rev-vdW-DF2 run on AlYGe (I4/mmm) finished: average DOS within approximately ±0.4 eV of the Fermi level = 0.428 states/eV per atom